Calculated properties

crystal, symmetry, theory, average distance d_avg from K to the 11 nearest atoms [angstrom]
PdK2SSe, "Cm, #8", DFT-r2SCAN, 3.448